{"formula": "(010) LiLa4CuO8 surface", "sg": "Cmmm", "case": "O termination above O and 2 La, from the bulk band edges", "xc": "r²SCAN", "IP [eV]": 4.87}
{"formula": "(010) V2WO8 surface", "sg": "Cm", "case": "V2WO8 termination above V2WO8, from the bulk band edges", "xc": "r²SCAN", "IP [eV]": 7.99}
{"formula": "(111) Zn2Ti3O8 surface", "sg": "C2/m", "case": "O termination above O and Ti, from the bulk band edges", "xc": "HSE06", "IP [eV]": 8.12}
{"formula": "(100) MnCrF4 surface", "sg": "P21/c", "case": "F termination above Cr, from the bulk band edges", "xc": "r2SCAN+U", "IP [eV]": 4.34}
{"formula": "BaBi2F8", "sg": "C2/m", "case": "(001) surface, ending in F over 2 F, from the bulk band edges", "xc": "r²SCAN", "IP [eV]": 7.19}
{"formula": "(10-10) La6Ti3S14 surface", "sg": "P3", "case": "S termination above S, La, TiS and LaS, from the bulk band edges", "xc": "r²SCAN", "IP [eV]": 4.35}
{"formula": "Sr4Sn3O10", "sg": "I4/mmm", "case": "(001) surface, ending in O over Sr, from the bulk band edges", "xc": "HSE06", "IP [eV]": 5.48}
{"formula": "Sr4RhO6", "sg": "R-3c", "case": "(02-21) surface, ending in O over O, Sr2O (out of Sr2O2) and O, from the bulk band edges", "xc": "HSE06", "IP [eV]": 4.88}
{"formula": "(001) orthoferrite TbFeO3 surface", "case": "2 O termination above O, from the bulk band edges", "xc": "HSE06", "remark": "4f levels left out", "IP [eV]": 6.54}
{"formula": "(10-10) CaZn7O8 surface", "sg": "P3m1", "case": "Zn2O termination above O, from the bulk band edges", "xc": "HSE06", "IP [eV]": 7.34}
{"formula": "BaSr2GaO4F", "sg": "I4/mcm", "case": "(101) surface, ending in half a plane of O2F over Sr, from the bulk band edges", "xc": "r²SCAN", "IP [eV]": 5.53}
{"formula": "VIrGe", "sg": "F-43m", "case": "(100) surface, ending in Ir over VGe, from the bulk band edges", "xc": "r²SCAN", "IP [eV]": 4.95}
{"formula": "(101) orthorhombic Zr3N4 surface", "case": "ZrN termination above N, from the bulk band edges", "xc": "HSE06", "IP [eV]": 5.13}
{"formula": "Gd(SO4)(OH)", "sg": "P21/c", "case": "(10-1) surface, O (out of O4H2) termination above O (out of GdO), S, O, Gd (out of GdO), O, O3H2 (out of O4H2) and O, from the bulk band edges", "xc": "HSE06", "IP [eV]": 8.94}
{"formula": "(110) rock-salt CaTe surface", "case": "half a plane of CaTe termination above CaTe, from the bulk band edges", "xc": "r2SCAN+rVV10", "IP [eV]": 4.81}
{"formula": "(110) thiospinel FeSc2S4 surface", "case": "half a plane of ScS2 termination above FeScS2, from the bulk band edges", "xc": "HSE06", "IP [eV]": 6.07}
{"formula": "(102) Cd3BeS4 surface", "sg": "I-42m", "case": "S termination above Cd3BeS2, from the bulk band edges", "xc": "r²SCAN", "IP [eV]": 6.37}
{"formula": "(010) C10H12CuN4O4 surface", "sg": "P21/c", "case": "H termination above C, H, C, H, C and N, from the bulk band edges", "xc": "HSE06", "IP [eV]": 5.88}
{"formula": "Na4CdP2", "sg": "R-3m", "case": "(10-11) surface, ending in Na over Na and P, from the bulk band edges", "xc": "HSE06", "IP [eV]": 3.10}
{"formula": "rock-salt CsH", "sg": "Fm-3m", "case": "(100) surface, ending in CsH over CsH, from the bulk band edges", "xc": "r2SCAN+rVV10", "IP [eV]": 3.38}
{"formula": "(11-1) YOF surface", "sg": "P21/c", "case": "F termination above O, from the bulk band edges", "xc": "r²SCAN", "IP [eV]": 6.56}
{"formula": "Ba2ZnTeO6", "sg": "R-3m", "case": "(0001) surface, ending in half a plane of Zn over Ba, from the bulk band edges", "xc": "HSE06", "IP [eV]": 5.67}
{"formula": "(110) Ba2Cu2O5 surface", "sg": "Pna21", "case": "O (out of BaO) termination above Cu, Ba, half a plane of O, Ba (out of BaO) and BaO, from the bulk band edges", "xc": "r²SCAN", "IP [eV]": 4.12}
{"formula": "(001) HfZrO4 surface", "sg": "P-4m2", "case": "O termination above Hf, from the bulk band edges", "xc": "HSE06", "IP [eV]": 9.06}